NaCl-type scandium monoxide (211) was studied in r²SCAN, where its surface energy per unit area equals 1.21 J/m².
Within r²SCAN, Na12Nb4O17 (010) in Cm is found to have a surface energy per unit area of 0.74 J/m².
ReLu2Si3 (21-30) in P6_3/mmc was studied in r²SCAN, where its surface energy per unit area equals 1.30 J/m².
The (110) surface of Ti2CuAuSi2 in Immm was studied in r²SCAN, where its surface energy per unit area equals 1.50 J/m².
Bi2Sn8HgIr9 (0001) in R-3m (alternative termination) was studied in r²SCAN, where its surface energy per unit area equals 0.28 J/m².
The (131) surface of Th5Be4Ga2Ge2Si3 in Cmcm was studied in r²SCAN, where its surface energy per unit area equals 1.34 J/m².
Within r²SCAN, Al5Si18C20PN4 (100) in Pm (remark: may be polar) is found to have a surface energy per unit area of 3.08 J/m².
Within r²SCAN, NbScGe (001) in P4/nmm is found to have a surface energy per unit area of 1.13 J/m².